VFe$_2$Pt [P4/mmm, tetragonal] by DFT-r2SCAN -> mean Bader charge (V) 1.07 e, mean Bader charge (Fe) 0.18 e, mean Bader charge (Pt) -1.43 e
Ce$_2$P$_3$N$_7$ [C2/c, monoclinic] by DFT-r2SCAN -> mean Bader charge (Ce) 2.05 e, mean Bader charge (P) 3.57 e, mean Bader charge (N) -2.12 e
K$_2$VO$_2$(PO$_4$) [P2$_1$/c, monoclinic] by DFT-r2SCAN -> mean Bader charge (K) 0.89 e, mean Bader charge (V) 2.25 e, mean Bader charge (P) 3.86 e, mean Bader charge (O) -1.32 e
LiMn(HPO$_4$)$_2$ [P2$_1$2$_1$2, orthorhombic] by r2SCAN+U -> mean Bader charge (Li) 0.92 e, mean Bader charge (Mn) 1.97 e, mean Bader charge (H) 0.66 e, mean Bader charge (P) 3.88 e, mean Bader charge (O) -1.50 e
Ag2CeBr8 [C2/m] by r2SCAN+rVV10 -> mean Bader charge (Ag) 0.47 e, mean Bader charge (Ce) 2.02 e, mean Bader charge (Br) -0.37 e
C8H9NO5S [P-1] by r2SCAN+rVV10 -> mean Bader charge (C) 0.53 e, mean Bader charge (H) 0.34 e, mean Bader charge (O) -1.24 e, mean Bader charge (N) -1.34 e, mean Bader charge (S) 0.26 e
Ti$_4$CrGa$_3$ [I4/mmm, tetragonal] by DFT-r2SCAN -> mean Bader charge (Ti) 1.05 e, mean Bader charge (Cr) -0.71 e, mean Bader charge (Ga) -1.16 e
Ag$_2$CdF$_4$ [Cmmm, orthorhombic] by DFT-r2SCAN -> mean Bader charge (Ag) 0.77 e, mean Bader charge (Cd) 1.47 e, mean Bader charge (F) -0.75 e
PdSn4As2 [C2/m] by r2SCAN+rVV10 -> mean Bader charge (Pd) -0.75 e, mean Bader charge (Sn) 0.57 e, mean Bader charge (As) -0.77 e
Ba$_3$Bi$_2$O$_7$ [I4/mmm, tetragonal] by DFT-r2SCAN -> mean Bader charge (Ba) 1.58 e, mean Bader charge (Bi) 2.20 e, mean Bader charge (O) -1.31 e
Y3NiSn2 [Pnma] by DFT-r2SCAN -> mean Bader charge (Y) 1.57 e, mean Bader charge (Ni) -1.16 e, mean Bader charge (Sn) -1.77 e
Ca$_2$PdSn$_8$ [P4/mmm, tetragonal] by DFT-r2SCAN -> mean Bader charge (Ca) 1.34 e, mean Bader charge (Pd) -0.71 e, mean Bader charge (Sn) -0.25 e